Formula; System; Functional; Mean distance to the nearest neighbour [Å]; Height between the outermost atoms [Å]; Lattice constant a [Å]; Lattice constant b [Å]; Mean distance from the Nb site to its 6 nearest neighbours [Å]
NbSTe; sheet; PBE; 2.574; 3.963; 3.457; 18.36; 2.656